With r2SCAN, we obtain for an O atom (bonded to 2 In and 2 Zn; 3.92 Å from the defect) at interstitial H (charge +1; as a hydroxyl; nearest metals In at 2.5 Å, In at 2.6 Å, In at 2.7 Å, In at 2.7 Å and In at 3.0 Å) in non-crystalline In–Ga–Zn oxide with [In]:[Ga]:[Zn] = 5:1:3 (remark: such values missed their lab check; a learned potential made the glass) a nuclear quadrupole coupling constant C_Q of ¹⁷O of -1.40 MHz and an electric field gradient asymmetry parameter of 0.29. With r2SCAN, we obtain for an O atom (bonded to 2 In and 1 Ga; 3.75 Å from the defect) at an O vacancy holding one H (charge +1; as H on metal; the missing O was bonded to 1 Ga and 2 Zn; nearest metals Ga at 1.7 Å, Zn at 2.2 Å, Zn at 2.3 Å, Ga at 3.2 Å and Ga at 3.4 Å) in InGaZnO4 (amorphous) (remark: such values missed their lab check; a learned potential made the glass) a nuclear quadrupole coupling constant C_Q of ¹⁷O of 4.43 MHz and an electric field gradient asymmetry parameter of 0.41. With r2SCAN, we obtain for an O atom (bonded to 3 In and 1 Zn; 2.73 Å from the defect) at an O vacancy holding one H (charge -1; as H on metal; the missing O was bonded to 2 In and 1 Ga; nearest metals In at 1.9 Å, In at 2.1 Å, Ga at 2.9 Å, In at 3.1 Å and Ga at 3.2 Å) in amorphous In-Ga-Zn oxide (In:Ga:Zn = 4:2:3) (remark: such values missed their lab check; a learned potential made the glass; it may ionize in a larger cell; metals trap two of the electrons, and in HSE06 such forms are almost never as stable as charge +1; includes a lasting rearrangement of the glass; the sign means little, as η is near 1) a nuclear quadrupole coupling constant C_Q of ¹⁷O of -2.23 MHz and an electric field gradient asymmetry parameter of 0.92. Calculations on an O atom (bonded to 2 In and 2 Zn; 3.81 Å from the defect) at interstitial H (charge +1; as a hydroxyl; nearest metals Zn at 2.4 Å, Zn at 2.6 Å, Zn at 2.6 Å, In at 2.7 Å and In at 2.8 Å) in a-InZnO (In:Zn = 1:2) with r2SCAN (remark: such values missed their lab check; a learned potential made the glass) yield a nuclear quadrupole coupling constant C_Q of ¹⁷O of 2.24 MHz and an electric field gradient asymmetry parameter of 0.04. With LAK on r2SCAN geometries, we obtain for an O atom (bonded to 2 In and 1 Ga; 3.07 Å from the defect) at an O vacancy (charge 0; the missing O was bonded to 3 In; nearest metals In at 1.7 Å, In at 2.1 Å, In at 2.1 Å, In at 3.1 Å and In at 3.6 Å) in non-crystalline In–Ga–Zn oxide with [In]:[Ga]:[Zn] = 10:1:1 (remark: such values missed their lab check; a learned potential made the glass) a nuclear quadrupole coupling constant C_Q of ¹⁷O of 4.72 MHz. Calculations on an O atom (bonded to 2 In and 1 Ga at 1.82 to 2.24 Å) in a-InGaO (In:Ga = 3:1) (defect-free, quenched sample 3) with r2SCAN (remark: such values missed their lab check; a learned potential made the glass) yield a nuclear quadrupole coupling constant C_Q of ¹⁷O of 5.37 MHz and an electric field gradient asymmetry parameter of 0.28. Calculations on an O atom (bonded to 2 In and 1 Ga; 3.36 Å from the defect) at interstitial H (charge +1; as a hydroxyl; nearest metals In at 2.3 Å, Ga at 2.6 Å, In at 2.6 Å, In at 2.7 Å and Ga at 2.9 Å) in non-crystalline In–Ga–Zn oxide with [In]:[Ga]:[Zn] = 2:2:1 with LAK on r2SCAN geometries (remark: such values missed their lab check; a learned potential made the glass) yield a nuclear quadrupole coupling constant C_Q of ¹⁷O of 4.99 MHz. Calculations on an O atom (bonded to 2 Ga and 1 Zn; 2.80 Å from the defect) at an O vacancy holding one H (charge -1; as H on metal; the missing O was bonded to 3 Ga; nearest metals Ga at 1.3 Å, Ga at 2.0 Å, Ga at 2.4 Å, Ga at 3.0 Å and Ga at 3.5 Å) in a-GaZnO (Ga:Zn = 5:1) with HSE06 on r2SCAN geometries (remark: such values missed their lab check; a learned potential made the glass; metals trap two of the electrons, and in HSE06 such forms are almost never as stable as charge +1) yield a nuclear quadrupole coupling constant C_Q of ¹⁷O of 5.15 MHz. With r2SCAN with semicore states, we obtain for an O atom (bonded to 1 Ga and 3 Zn at 1.91 to 2.04 Å) in a-GaZnO (Ga:Zn = 1:2) (defect-free, quenched sample 1) (remark: such values missed their lab check; a learned potential made the glass) a nuclear quadrupole coupling constant C_Q of ¹⁷O of 1.79 MHz. Calculations on an O atom (bonded to 2 In and 2 Zn; to 2 In and 1 Zn without the defect; 2.93 Å from the defect) at interstitial H (charge -1; as H on metal; nearest metals Zn at 1.7 Å, In at 1.9 Å, Zn at 2.6 Å, Zn at 2.8 Å and Zn at 3.2 Å) in a-InZnO (In:Zn = 1:3) with r2SCAN (remark: such values missed their lab check; a learned potential made the glass; usually not the lowest form at this charge) yield a nuclear quadrupole coupling constant C_Q of ¹⁷O of 4.20 MHz and an electric field gradient asymmetry parameter of 0.53. With HSE06 on r2SCAN geometries, we obtain for an O atom (bonded to 2 In and 1 Ga; to 2 In, 1 Ga and 1 Zn without the defect; 3.66 Å from the defect) at an O vacancy (charge 0; the missing O was bonded to 1 In, 1 Ga and 1 Zn; nearest metals Zn at 1.5 Å, Ga at 1.7 Å, In at 2.1 Å, Ga at 2.9 Å and Zn at 3.5 Å) in non-crystalline In–Ga–Zn oxide with [In]:[Ga]:[Zn] = 2:1:1 (remark: such values missed their lab check; a learned potential made the glass) a nuclear quadrupole coupling constant C_Q of ¹⁷O of 4.75 MHz. With r2SCAN, we obtain for an O atom (bonded to 1 In, 1 Ga and 1 Zn; 3.20 Å from the defect) at an O vacancy (charge 0; the missing O was bonded to 1 In, 1 Ga and 1 Zn; nearest metals In at 1.9 Å, Zn at 2.0 Å, Ga at 2.0 Å, Zn at 3.2 Å and Zn at 3.3 Å) in non-crystalline In–Ga–Zn oxide with [In]:[Ga]:[Zn] = 1:1:4 (remark: such values missed their lab check; a learned potential made the glass; it may ionize in a larger cell) a nuclear quadrupole coupling constant C_Q of ¹⁷O of 3.47 MHz and an electric field gradient asymmetry parameter of 0.83. Calculations on an O atom (bonded to 1 In, 1 Ga and 2 Zn; 3.79 Å from the defect) at interstitial H (charge -1; as H on metal; nearest metals Ga at 1.7 Å, Zn at 1.8 Å, Ga at 2.2 Å, Ga at 2.6 Å and In at 3.5 Å) in non-crystalline In–Ga–Zn oxide with [In]:[Ga]:[Zn] = 1:3:6 with r2SCAN (remark: such values missed their lab check; a learned potential made the glass; usually not the lowest form at this charge) yield a nuclear quadrupole coupling constant C_Q of ¹⁷O of 1.74 MHz and an electric field gradient asymmetry parameter of 0.74. Calculations on an O atom (bonded to 3 Ga; 3.68 Å from the defect) at interstitial H (charge +1; as a hydroxyl; nearest metals Ga at 2.4 Å, Ga at 2.5 Å, Ga at 3.0 Å, Ga at 3.3 Å and Ga at 3.4 Å) in Ga2O3 (amorphous) with LAK on r2SCAN geometries (remark: such values missed their lab check; a learned potential made the glass) yield a nuclear quadrupole coupling constant C_Q of ¹⁷O of 5.12 MHz. With HSE06 on r2SCAN geometries, we obtain for an O atom (bonded to 1 Ga and 3 Zn at 1.84 to 2.12 Å) in a-GaZnO (Ga:Zn = 1:1) (defect-free, quenched sample 2) (remark: such values missed their lab check; a learned potential made the glass) a nuclear quadrupole coupling constant C_Q of ¹⁷O of -3.93 MHz. Calculations on an O atom (of a hydroxyl; neighbours In at 2.13 Å (which has 5 O), In at 2.37 Å (5 O), In at 2.45 Å (6 O); H at 0.980 Å; 0.98 Å from the defect) at interstitial H (charge -1; as a hydroxyl; nearest metals In at 2.4 Å, Zn at 2.5 Å, In at 2.5 Å, In at 2.8 Å and In at 2.9 Å) in non-crystalline In–Ga–Zn oxide with [In]:[Ga]:[Zn] = 4:1:1 with r2SCAN (remark: such values missed their lab check; a learned potential made the glass; metals trap two of the electrons, and in HSE06 such forms are almost never as stable as charge +1; includes a lasting rearrangement of the glass) yield a nuclear quadrupole coupling constant C_Q of ¹⁷O of -5.32 MHz and an electric field gradient asymmetry parameter of 0.65. With HSE06 on r2SCAN geometries, we obtain for an O atom (bonded to 3 Ga at 1.83 to 1.93 Å) in a-GaZnO (Ga:Zn = 2:1) (defect-free, quenched sample 2) (remark: such values missed their lab check; a learned potential made the glass) a nuclear quadrupole coupling constant C_Q of ¹⁷O of 3.76 MHz. Calculations on an O atom (bonded to 1 In and 3 Zn; 3.51 Å from the defect) at interstitial H (charge -1; as a hydroxyl; nearest metals In at 2.3 Å, In at 2.7 Å, Zn at 2.8 Å, In at 2.8 Å and Zn at 3.0 Å) in a-InZnO (In:Zn = 1:1) with HSE06 on r2SCAN geometries (remark: such values missed their lab check; a learned potential made the glass; it may ionize in a larger cell; metals trap two of the electrons, and in HSE06 such forms are almost never as stable as charge +1; includes a lasting rearrangement of the glass) yield a nuclear quadrupole coupling constant C_Q of ¹⁷O of 1.85 MHz. Calculations on an O atom (bonded to 1 In and 3 Zn; 3.68 Å from the defect) at interstitial H (charge +1; as a hydroxyl; nearest metals Ga at 2.3 Å, Ga at 2.3 Å, Zn at 2.7 Å, In at 2.8 Å and Zn at 3.0 Å) in non-crystalline In–Ga–Zn oxide with [In]:[Ga]:[Zn] = 2:1:2 with r2SCAN (remark: such values missed their lab check; a learned potential made the glass; the sign means little, as η is near 1) yield a nuclear quadrupole coupling constant C_Q of ¹⁷O of 2.55 MHz and an electric field gradient asymmetry parameter of 0.98. With LAK on r2SCAN geometries, we obtain for an O atom (bonded to 3 In and 1 Ga; 3.76 Å from the defect) at an O vacancy (charge +2; the missing O was bonded to 2 In, 1 Ga and 1 Zn; nearest metals In at 2.1 Å, In at 2.3 Å, Ga at 2.4 Å, Zn at 2.9 Å and Ga at 3.3 Å) in non-crystalline In–Ga–Zn oxide with [In]:[Ga]:[Zn] = 3:1:2 (remark: such values missed their lab check; a learned potential made the glass; includes a lasting rearrangement of the glass) a nuclear quadrupole coupling constant C_Q of ¹⁷O of 2.93 MHz. Calculations on an O atom (bonded to 2 In and 1 Ga; 2.84 Å from the defect) at interstitial H (charge -1; as a hydroxyl; nearest metals Ga at 2.4 Å, Ga at 2.5 Å, Ga at 2.5 Å, Ga at 2.7 Å and In at 3.3 Å) in non-crystalline In–Ga–Zn oxide with [In]:[Ga]:[Zn] = 1:3:2 with HSE06 on r2SCAN geometries (remark: such values missed their lab check; a learned potential made the glass; it may ionize in a larger cell; metals trap two of the electrons, and in HSE06 such forms are almost never as stable as charge +1) yield a nuclear quadrupole coupling constant C_Q of ¹⁷O of 4.08 MHz. With r2SCAN, we obtain for an O atom (bonded to 2 In and 2 Ga; to 1 In and 2 Ga without the defect; 3.17 Å from the defect) at an O vacancy holding one H (charge -1; as H on metal; the missing O was bonded to 4 Ga; nearest metals Ga at 1.7 Å, Ga at 2.0 Å, Ga at 2.2 Å, Ga at 2.2 Å and Ga at 3.3 Å) in amorphous In-Ga oxide (In:Ga = 1:2) (remark: such values missed their lab check; a learned potential made the glass; it may ionize in a larger cell; metals trap two of the electrons, and in HSE06 such forms are almost never as stable as charge +1) a nuclear quadrupole coupling constant C_Q of ¹⁷O of 4.25 MHz and an electric field gradient asymmetry parameter of 0.29. Calculations on an O atom (bonded to 3 In; 2.70 Å from the defect) at an O vacancy (charge 0; the missing O was bonded to 3 In; nearest metals In at 1.9 Å, In at 2.5 Å, In at 2.5 Å, In at 3.1 Å and In at 3.3 Å) in a-InZnO (In:Zn = 5:1) with r2SCAN (remark: such values missed their lab check; a learned potential made the glass; it may ionize in a larger cell) yield a nuclear quadrupole coupling constant C_Q of ¹⁷O of 3.97 MHz and an electric field gradient asymmetry parameter of 0.52. Calculations on an O atom (bonded to 1 In and 2 Zn; 2.71 Å from the defect) at an O vacancy holding two H (charge +2; as one H on metal and a hydroxyl; the missing O was bonded to 1 Ga and 3 Zn; nearest metals Zn at 1.8 Å, Zn at 1.9 Å, Zn at 2.1 Å, Ga at 2.4 Å and In at 3.4 Å) in non-crystalline In–Ga–Zn oxide with [In]:[Ga]:[Zn] = 1:2:1 with r2SCAN (remark: such values missed their lab check; a learned potential made the glass) yield a nuclear quadrupole coupling constant C_Q of ¹⁷O of 4.19 MHz and an electric field gradient asymmetry parameter of 0.36.